CaLa2Cu4Si4 [Immm, #71]
functional: r2SCAN meta-GGA
La 5d electron count per atom (filled states): 2.4
centroid of the occupied La 5d PDOS (E_F = 0): -2.46 eV
La 4f electron count per atom (filled states): 0.2
centroid of the occupied La 4f PDOS (E_F = 0): -1.88 eV
Cu 3d electron count per atom (filled states): 9.7
centroid of the occupied Cu 3d PDOS (E_F = 0): -3.38 eV

La6CoCu2 [P2_1/c, #14]
functional: r2SCAN meta-GGA
La 5d electron count per atom (filled states): 2.3
centroid of the occupied La 5d PDOS (E_F = 0): -1.36 eV
La 4f electron count per atom (filled states): 0.1
centroid of the occupied La 4f PDOS (E_F = 0): -1.28 eV
Co 3d electron count per atom (filled states): 7.9
centroid of the occupied Co 3d PDOS (E_F = 0): -1.97 eV

Li2(NH3)8Te2 [P-1]
functional: r²SCAN+rVV10
Te 5p electron count per atom (filled states): 4.7
occupied Te 5p band center relative to the valence band maximum: -1.18 eV

MgSn2 [Fddd, #70]
functional: r2SCAN meta-GGA
Sn 5s electron count per atom (filled states): 1.7
centroid of the occupied Sn 5s PDOS (E_F = 0): -6.93 eV
Sn 5p electron count per atom (filled states): 2.8
centroid of the occupied Sn 5p PDOS (E_F = 0): -3.18 eV